Computed values

PBEsol on rescaled r²SCAN geometries predicts that Cl trapped at a vacancy of Al in TiAl3 in I4/mmm (the lowest of the inequivalent Al sites) (remark: not checked against measurements) has a common logarithm of the vacancy content per matrix atom that puts half of the Cl in Cl–vacancy complexes at 100 °C of -65.7, a common logarithm of the vacancy content per matrix atom that puts half of the Cl in Cl–vacancy complexes at 400 °C of -36.6 and a common logarithm of the vacancy content per matrix atom that puts half of the Cl in Cl–vacancy complexes at 800 °C of -23.2.
r2SCAN gives an O atom (bonded to 1 In and 2 Ga; 3.42 Å from the defect) at interstitial H (charge -1; as a hydroxyl; nearest metals Ga at 2.5 Å, In at 2.7 Å, Ga at 2.8 Å, In at 3.1 Å and Ga at 3.3 Å) in amorphous indium gallium oxide with an atomic In:Ga ratio of 1:1 (remark: not checked against measurements; a learned potential made the glass; it may ionize in a larger cell; metals trap two of the electrons, and in HSE06 such forms are almost never as stable as charge +1; includes a lasting rearrangement of the glass; without the cell's charged background, about 0.2 eV higher per unit of positive charge; with the core hole its sign may differ) an initial-state O 1s binding energy relative to the average for oxygen in the defect-free film of 0.46 eV and a defect-induced initial-state shift in the O 1s binding energy of the same atom of -0.05 eV.
PBE0-D3(BJ)//ωB97X-D3(BJ) gives e + H₃PO₃ → OH + HOPHO+ + 2e (dissociative ionization, gas phase) (parent molecule: phosphonic acid) (remark: not checked against measurements) a thermochemical threshold at 0 K of 13.27 eV.
PBEsol gives interstitial O at the RuAl(110)/Ti-terminated TiN(111) interface (areal solute density 1/1.64 nm⁻², commensurate 13:21 surface cells, θ = 11.3°, ε(TiN) = 1.7%, -1.2%) (remark: not checked against measurements; an idealized interface, with no sites tried inside the TiN) a segregation energy at the most stable site, relative to an interstitial site in bulk RuAl (negative = favourable) of -2.33 eV.